## an N dangling bond (backed by two Si) near the interface of Si3N4 on GaN(1-100), 3.4 Å into the amorphous Si3N4 from interface 2, total charge 0, reaction: N• + H2 → N-H + H
r²SCAN+rVV10 results
remark: one path at one site in one model; the released atom ends up bonded, not free; not checked against measurements
energy of the initial state relative to the neutral dangling bond alone and H2 in the gas: 0.33 eV